Task: estimate the PBE+D3(BJ) result for 1T-HfS2 (P-3m1) (+3% biaxial strain in the (0001) plane, other dimensions held).
Answer: mean NN distance 2.561 angstrom, minimum distance from S to its nearest neighbors 2.561 angstrom and distance from sulfur to the furthest atom in its first coordination sphere 2.561 angstrom

Task: estimate the DFT (PBE) result for W2Ta3C5 (Immm, #71) (+1% biaxial strain parallel to (001), zero out-of-plane strain).
Answer: mean NN distance 2.221 angstrom, minimum distance from W to its nearest neighbors 2.212 angstrom and distance from tungsten to the furthest atom in its first coordination sphere 2.244 angstrom

Q: What does DFT (PBE) give for MoN (P63/mmc, #194) (at the lattice parameters of NbN)?
A: The mean NN distance is 2.215 angstrom and the mean distance between the molybdenum site and the 6 closest atoms is 2.215 angstrom.

Task: estimate the DFT (PBE) result for NbHfCN (P4/mmm, #123) (at the lattice parameters of TiNbCN).
Answer: mean NN distance 2.184 angstrom and mean distance between the hafnium site and the 6 closest atoms 2.190 angstrom

Task: estimate the DFT (PBEsol) result for LaAs (Fm-3m, #225) (at the lattice parameters of LaP).
Answer: mean NN distance 2.987 angstrom and mean distance between the arsenic site and the 6 closest atoms 2.987 angstrom

Task: estimate the DFT (PBEsol) result for AlGa5In2P8 (P3m1, #156) ([1-100] axis strained by +3%, remaining dimensions unchanged).
Answer: mean NN distance 2.401 angstrom, minimum distance from P to its nearest neighbors 2.365 angstrom and distance from phosphorus to the furthest atom in its first coordination sphere 2.556 angstrom

Task: estimate the DFT (PBEsol) result for Zn4CdS5 (R3m, #160) (+4.5% shear deformation between [0001] and [1-100]).
Answer: mean NN distance 2.336 angstrom, minimum distance from Cd to its nearest neighbors 2.466 angstrom and distance from cadmium to the furthest atom in its first coordination sphere 2.509 angstrom

Task: estimate the DFT (PBEsol) result for Zn3CdSe4 (P-43m, #215) (at the lattice parameters of CdZn3S4).
Answer: mean NN distance 2.355 angstrom and mean distance between the selenium site and the 4 closest atoms 2.374 angstrom